Calculated properties

Compound, Space group, Case, Functional, Remark, Result
Li in place of Zn at the 180° domain wall on (11-20) in wurtzite ZnO, -, "the armchair inversion boundary, charge -1, one defect per 116 Å² of wall, wall moving held flat", PBEsol on r2SCAN+rVV10 geometries, not checked against measurements, "barrier to domain-wall motion in the defect-free reference, same wall area 0.956 eV"
"near-interfacial V_O in an amorphous HfO2/InGaZnO4 bilayer, both layers amorphous", -, "mixed Ga/In/Zn coordination (2/1/1), 2.0 Å inside a-InGaZnO4 from interface 2", TASK, one site in one model; shallow levels aren't counted; a nearby site is lower; a lower state of another sort isn't counted; a lower structure may be missing, most stable defect charge state with the Fermi energy at the amorphous InGaZnO4 valence-band edge 2 e; stable charge state at the CBM of amorphous InGaZnO4 0.00 e
Cl-atom loss on electron ionization of gaseous BCl(AsH3) (products: B(AsH3)⁺ + Cl + 2 e⁻), -, -, PBE0-D3(BJ)//ωB97X-D3(BJ), not checked against measurements; the neutral has a lower form, thermochemical onset at 0 K 11.80 eV
aqueous Ge(GeH3)(OH)2-H + OH⁻ reaction (Ge–H scission in a cluster model of Ge), -, "associative attack at 1 molar etchant, with 3 more water molecules included explicitly", PBE0-D3(BJ)/SMD//B3LYP-D4, this method missed its lab check, "Gibbs free energy of the reactant complex relative to the separated reactants at 25 °C 11.8 kJ mol⁻¹; free energy of the Ge–O bond-forming transition state TS1 relative to the isolated reactants at 25 °C 39.6 kJ mol⁻¹; ΔG for forming the first intermediate, an adduct, from the separate reactants at 25 °C 27.3 kJ mol⁻¹; Gibbs energy of the Ge–H cleavage transition state (TS2) at 25 °C measured from the reactants at infinite separation 94.0 kJ mol⁻¹; second-intermediate free energy referenced to the free reactants (bond broken, entering group bonded to the centre, 25 °C) 78.4 kJ mol⁻¹; ΔG(TS3, 2 H transfers) vs. separated reactants at 25 °C 87.8 kJ mol⁻¹"
pristine (0001) facet of α-phase Al2O3, -, "surface Al atom (bonded to 3 O, and to Cl of the adsorbate; 0.3 Å above the adsorbate-free surface's top heavy atom) beside reacted GeCl4 (split into Cl3Ge (on Al and O) and Cl (on Al)), coverage = 0.73/nm2", PBEsol ΔSCF on r2SCAN+rVV10 geometries, "its lab check passed, but had no case like this; other products may be lower", aluminum 2p3/2 core-electron binding energy shift (ΔCEBE) from the same level in the substrate 0.26 eV
hafnium zirconate, "Pc, No. 7", "substitutional C on the O site neighboring a H interstitial, alloy with ordered site occupancies, energetically preferred defect structure taken separately for each charge", DFT-r2SCAN, not checked against measurements, "charge-state -3 relaxation volume, Fermi level pinned to the valence band edge 11.8 Å³; relaxation volume of the defect with charge -3, electron chemical potential at the CBM 5.6 Å³; change in formation energy per unit tensile biaxial strain in the (001) plane for charge state -3 with the Fermi level at the valence band maximum -128 meV/%; rate of change of formation energy with axial tensile strain, stress applied along [100] only, charge -3, electron chemical potential at the valence band maximum 41 meV/%"
gaseous Si(NMe2)2(OH), -, name: bis(dimethylamido)(hydroxo)silicon, ωB97X-D3(BJ), -, maximum Hirshfeld spin population (α − β) of one N(CH₃)₂ fragment 0.13; sum of Hirshfeld spin populations on O and H of the hydroxo ligand 0.10
barium difluoride, "Fm-3m, No. 225", "cleavage along the (211) plane, CaF2-type, interlayer spacing of 1.26 Å at the cleavage plane, mixed Ba–F termination on both faces", PBEsol on rescaled r2SCAN geometries, not checked against measurements, relaxed work of separation W_sep in the 1×1 surface cell (both surfaces combined) 0.951 J m⁻²; unrelaxed work of separation (both surfaces combined) 1.825 J m⁻²; rigid-block cohesive strength estimated at the separation of maximum traction in r2SCAN 8.84 GPa
polar orthorhombic (Pca21) ZrO2 with Zn on 9.38% of the cation sites and compensating vacancies on 4.69% of the O sites, -, "stress-free, one quasi-random Zr29Zn3O61 cell, uniform polarization reversal with oxygen crossing the cation planes, through Pbcm", r2SCAN+rVV10, -, mean anion shift relative to the cation sublattice 0.769 Å; path-averaged dynamical charge of the anion -1.99 e
gaseous TiI4⁺, -, "doublet, cation of: titanium tetraiodide", ωB97X-D3(BJ), -, zero-point energy 0.094 eV; smallest harmonic wavenumber 40 cm-1; highest ν_harm 409 cm-1
a regular O atom near the interface of amorphous SiO2 on amorphous InGaZnO4 (model 2), -, "0.5 Å into the amorphous InGaZnO4 from interface 2, total charge +1, reaction: O-H → H on another O, sought towards the channel's middle", DFT-r2SCAN, "one path at one site in one model; only H's modes are counted, with one too many at the saddle; not checked against measurements", "ZPE correction to the forward barrier (H) -0.123 eV; ZPE correction to the forward barrier (D) -0.087 eV; ZPE correction to the reverse activation energy (H) -0.124 eV; change in reverse barrier height due to zero-point energy, D case -0.087 eV; ΔZPE of reaction for H 0.000 eV; ZPE correction to ΔE_rxn with D in place of H 0.000 eV"
B2 ScAl, "Pm-3m, No. 221", geometry optimized at the r²SCAN level, PBEsol + Boltzmann transport with a constant mean free path, the same calculation in r2SCAN missed its lab check, effective carrier density derived from the magnitude of the averaged Hall coefficient at 295 K 7.03 ×10²² cm⁻³; Hall mobility at 295 K normalized to a 1 nm mean free path 0.450 cm²/(V s)
aqueous half-reaction [MoO2F4]²⁻ + e⁻ ⇌ [MoO2F4]³⁻, -, -, r2SCAN-D4/SMD//B3LYP-D4 with 12 explicit outer waters, the method's mean absolute error on like measurements is 0.30 V, E° vs SHE -0.71 V
"p(2×1)-O/Mo(110) (0.5 ML, threefold hollow)", -, "C atom (bonded to H and 2 N; C-N 1.33 Å) of intact adsorbed 1,2,4-triazole, coverage = 0.89/nm2", r2SCAN on r2SCAN+rVV10 geometries, -, "ground-state Bader charge of C 1.15 e; Bader charge on C in the core-hole state, including the charge of the hole -0.24 e; extra electrons in the adsorbate's Bader volumes with the core hole relative to the ground state (overestimate of charge transfer) 0.78"
amorphous RuO2 film on Ru(0001) bearing 3.8 OH/nm² (model of the native oxide on Ru), -, "reaction pyridine → C5H4N* + H* (by C-H scission), 1.57 nm² supercell, gas pressure 10 Pa", transition-state theory on optB88-vdW//r2SCAN+rVV10, "r2SCAN+rVV10 missed its lab check on sticking probabilities; includes a rearrangement of the surface; its electronic state is in doubt; one patch of a glass that a learned potential made; the product can fall back, so it assumes a further step that takes 1 s; with estimated vibrations", "log10 of the net turnover frequency in s⁻¹ at 150 °C, neglecting competing reactions -14.4; log10 of the net turnover frequency in s⁻¹ at 250 °C, neglecting competing reactions -12.0; log10 of the net turnover frequency in s⁻¹ at 350 °C, neglecting competing reactions -11.9; log10 of the net turnover frequency in s⁻¹ at 450 °C, neglecting competing reactions -12.2"
the reaction CN* → C* + N* on Si-terminated hexagonal MoSi2(10-11), -, -, rev-vdW-DF2, a much lower path may exist, "r(C···N) of the scissile bond in the transition structure 2.00 Å; imaginary frequency of the transition state (magnitude, rigid slab) 217 cm-1; net adsorbate charge at the transition state from Bader analysis -3.61 e; ZPE correction to Ea,fwd -0.05 eV"